Calculated properties

Within r2SCAN meta-GGA, the (010) face of PbAuPd (Cmcm) is found to have an E_surf of 0.5 J m⁻².
Al19Fe5Y3 (Cmcm) was studied in r2SCAN meta-GGA, where its formation energy from the elements equals -0.3 eV atom⁻¹.
Within RPBE, the (010) face of sylvanite (AuAgTe4) (slab: large) (remark: relaxed again to a b axis 8% longer than its try's) is found to have an E_ads(O) from RPBE of 1.934 eV, a DFT-RPBE OOH adsorption energy of 4.52 eV and an energy of adsorption of O minus that of OOH using the Hammer–Hansen–Nørskov revised PBE (RPBE) functional of -2.58 eV.
Within r2SCAN meta-GGA, the B_i defect in CoMn3Si4 (R3) is found to have a binding energy of an extra boron atom to the host lattice of -1.44 eV, a change in cell volume induced by one extra boron atom of 2.8 Å3 and a change in total cell magnetisation on addition of one boron atom of -4.01 μB.
FeCoPt2 (P4/mmm) was studied in r2SCAN meta-GGA, where its formation energy of the most stable exchange antisite pair equals -0.29 eV.
W2Y2O7 (C2/m) was studied in r2SCAN+U, where its formation energy from the elements equals -2.9 eV atom⁻¹.
Within r2SCAN meta-GGA, Zn15LuGe16P32 (I-4) is found to have an average volume per atom of 20 Å^3/atom.
ZnSiSb2 (I-42d) was studied in HSE06+D3, where its formation energy from the elements equals 0.0 eV atom⁻¹.
Experimentally, LaSi2 (tetragonal, ThSi2 type, I41/amd) has a density of 5 g/cm³. Within r2SCAN meta-GGA, LaSi2 (P6/mmm) is found to have a crystallographic density Dx of 4.98 g/cm^3, an energy relative to competing phases of 33 meV/atom, a cohesive energy of the solid of 5.09 eV atom⁻¹ and a density of states at the Fermi energy of 0.69 per eV per atom.
The V_O (q = 0) defect in PdCa2O3 (Immm) was studied in r2SCAN meta-GGA, where its change in net magnetic moment per vacancy equals 0.00 μB.
The (112) face of Cu2RhZr (I4/mmm) was studied in r2SCAN+rVV10, where its work function equals 4.5 eV.
Within G0W0@r2SCAN, DySeF (Pnma) (start: r²SCAN) (remark: 4f levels left out) is found to have a lowest direct QP gap from one-shot GW starting from r2SCAN of 5.17 eV and an energy of the minimum direct gap above Eg in r²SCAN-based G₀W₀ of 0.40 eV.